Simulation summary

crystal, space group, method, average volume per atom [A^3/atom]
Hf2N2Te, Immm, r²SCAN, 19.1